Computed values

At the r²SCAN+rVV10 level, the reaction SiMe3(NMe2) → SiMe3* + NMe2* (SiMe3(NMe2) = (dimethylamino)trimethylsilane) on ruthenium (0001) with 100% of its fcc hollows filled by adsorbed H (A = 1.01 nm² per cell) shows a q_Bader of the reacting Ru atom at the transition state of 0.41 e, a q_Bader of the reacting Si atom at the transition state of 2.78 e and a q_Bader of the reacting N atom at the transition state of -1.02 e.